Simulation summary

- TlBiSeTe (space group R3m): SevenNet-l3i5 (machine-learned potential) elastic stiffness constant C44 15.89 GPa
- high-temperature tetragonal niobium oxyphosphate: MACE-MPA-0 (machine-learned potential) elastic stiffness constant C44 38.50 GPa, Poisson's ratio (Hill) 0.258, polycrystalline P-wave velocity 6.595 km/s, transverse wave speed cT in a polycrystalline solid 3.768 km/s, θD from the mean sound velocity 532.7 K
- GaInSe2 (space group P-3m1, no. 164): MACE-MPA-0+D3(BJ) (machine-learned potential) elastic stiffness constant C44 11.38 GPa, Poisson's ratio (Hill) 0.270
- Ge3Si2Sn5 (space group R3m, no. 160): PET-OMat-S (machine-learned potential) elastic stiffness constant C44 24.15 GPa, highest phonon frequency at q = 0 for the cell used in the calculation 347.6 cm⁻¹, energy relative to the composition-weighted average of SnGe and SnSi in their R3m forms 2.660 meV/atom
- AsP3 (space group R-3m, no. 166): LDA (remark: doubtful: differences from other cells or methods may come from unequal k-meshes, smearings or other settings) elastic stiffness constant C44 80.19 GPa
- Ag2Al5 (space group R-3m, no. 166): SevenNet-0 (machine-learned potential) elastic stiffness constant C44 22.35 GPa, Poisson's ratio (Hill) 0.386, polycrystalline P-wave velocity 4.817 km/s, transverse wave speed cT in a polycrystalline solid 2.075 km/s, θD from the mean sound velocity 271.9 K
- CdHgSTe (space group R3m, no. 160): Stillinger-Weber (force field) elastic stiffness constant C44 19.69 GPa, Poisson's ratio (Hill) 0.321, polycrystalline P-wave velocity 3.417 km/s, transverse wave speed cT in a polycrystalline solid 1.753 km/s, θD from the mean sound velocity 190.0 K
- Li2Na2Nb3O12Ta (space group R3, no. 146): MACE-MPA-0 (machine-learned potential) elastic stiffness constant C44 38.21 GPa, highest phonon frequency at q = 0 for the cell used in the calculation 894.1 cm⁻¹, energy relative to the composition-weighted average of NaLiTa2O6 and NaLiNb2O6 in their R3 forms -0.537 meV/atom, Poisson's ratio (Hill) 0.281, polycrystalline P-wave velocity 5.613 km/s, transverse wave speed cT in a polycrystalline solid 3.100 km/s
- ilmenite-type lithium tantalate: PET-OMAD-S (machine-learned potential) elastic stiffness constant C44 15.86 GPa, Poisson's ratio (Hill) 0.332, polycrystalline P-wave velocity 4.330 km/s, transverse wave speed cT in a polycrystalline solid 2.170 km/s, θD from the mean sound velocity 324.8 K; vs experiment: LiTaO3 (R3c): longitudinal speed of sound 6.16 km/s, transverse speed of sound 3.6 km/s; LiTaO3 (trigonal, R3c): Poisson's ratio 0.207 (298 K, Hill average of single-crystal elastic constants), Debye temperature 527.6 K (298 K, from elastic constants, Hill average of single-crystal elastic constants)
- BaFO2Sc (space group P4/mmm, no. 123): SevenNet-l3i5 (machine-learned potential) elastic stiffness constant C44 57.59 GPa, Poisson's ratio (Hill) 0.246, polycrystalline P-wave velocity 6.305 km/s, transverse wave speed cT in a polycrystalline solid 3.658 km/s, θD from the mean sound velocity 491.5 K
- AlGaLa2O6 (space group R-3, no. 148): MACE-MPA-0 (machine-learned potential) (remark: doubtful: the cell is unstable against strain in DFT) elastic stiffness constant C44 86.88 GPa, Poisson's ratio (Hill) 0.282, polycrystalline P-wave velocity 6.715 km/s, transverse wave speed cT in a polycrystalline solid 3.697 km/s, θD from the mean sound velocity 541.2 K
- AlGa3In2N6 (space group P3m1, no. 156): GFN1-xTB (tight binding) elastic stiffness constant C44 32.78 GPa
- BiSbSe3 (space group R3m): PET-OMat-S+D3(BJ) (machine-learned potential) elastic stiffness constant C44 22.08 GPa, highest phonon frequency at q = 0 for the cell used in the calculation 196.3 cm⁻¹, Poisson's ratio (Hill) 0.288
- Al9BaSr4 (space group R-3m, no. 166): PET-MAD-S 1.6 (machine-learned potential) elastic stiffness constant C44 35.01 GPa, highest phonon frequency at q = 0 for the cell used in the calculation 311.9 cm⁻¹, energy relative to the composition-weighted average of Sr5Al9 and Ba5Al9 in their R-3m forms -13.73 meV/atom
- Mg2N4SiSn (space group I-4, no. 82): PET-OMat-S (machine-learned potential) elastic stiffness constant C44 118.5 GPa
- InGa3Te2Se2 (space group P3m1): PET-OMat-S+D3(BJ) (machine-learned potential) elastic stiffness constant C44 10.99 GPa, Poisson's ratio (Hill) 0.252